First-principles data

an O vacancy in amorphous InGaZnO4 (cooled at 3 K/ps), mean over samples; DD-PBE0 (remark: a learned potential made the glass; not checked against measurements); percolation threshold energy for long-range hopping above the most stable site, charge state +2 1.65 eV